First-principles data

[r²SCAN+rVV10 shifted to the HSE06 gap] KRhH2Cl8 (P-1): calculated onset above band gap = 0.01 eV, onset of direct absorption at 10 per μm = 0.83 eV
[r²SCAN shifted to the HSE06 gap] RhAsSe (No. 29): calculated onset above band gap = 0.55 eV, onset of direct absorption at 10 per μm = 2.12 eV, direct absorption at 589 nm = 9.1 per μm, efficiency of an ideal solar cell 0.5 μm thick by direct absorption = 15.0 %
[r²SCAN+U shifted to the HSE06 gap] Pr3Mn2Sb3O14 (No. 166) (remark: 4f levels left out): calculated onset above band gap = 0.95 eV, onset of direct absorption at 10 per μm = 5.00 eV, direct absorption at 589 nm = 0.00 per μm, efficiency of an ideal solar cell 0.5 μm thick by direct absorption = 3.6 %
[r²SCAN+rVV10 shifted to the HSE06 gap] CdZnSe2 (Cm): calculated onset above band gap = 0.07 eV, onset of direct absorption at 10 per μm = 3.23 eV, direct absorption at 589 nm = 3.3 per μm, efficiency of an ideal solar cell 0.5 μm thick by direct absorption = 23.5 %
[r²SCAN+rVV10 shifted to the HSE06 gap] Rb2CdU3S8 (No. 160): calculated onset above band gap = 0.07 eV, onset of direct absorption at 10 per μm = 2.33 eV, direct absorption at 589 nm = 0.00 per μm, efficiency of an ideal solar cell 0.5 μm thick by direct absorption = 17.7 %
[r²SCAN shifted to the HSE06 gap] Sr2CuGaO3S (No. 129): calculated onset above band gap = 0.16 eV, onset of direct absorption at 10 per μm = 3.97 eV, direct absorption at 589 nm = 0.51 per μm, efficiency of an ideal solar cell 0.5 μm thick by direct absorption = 13.2 %
[r²SCAN+rVV10 shifted to the HSE06 gap] Sn2TeS3 (C2/m): calculated onset above band gap = 0.26 eV, onset of direct absorption at 10 per μm = 2.24 eV, direct absorption at 589 nm = 7.8 per μm, efficiency of an ideal solar cell 0.5 μm thick by direct absorption = 24.6 %
[r²SCAN+rVV10 shifted to the HSE06 gap] NaRuH2Cl8 (No. 12): calculated onset above band gap = 0.03 eV, onset of direct absorption at 10 per μm = 2.06 eV, direct absorption at 589 nm = 12 per μm, efficiency of an ideal solar cell 0.5 μm thick by direct absorption = 25.6 %